Task: estimate the HSE06 hybrid DFT result for HfZrSn2S8 (C2/m) (remark: doubtful: it includes the strain energy of another functional's geometry).
Answer: energy of mixing from ZrSnS4 and HfSnS4 in the Imma structure 0.107 meV/atom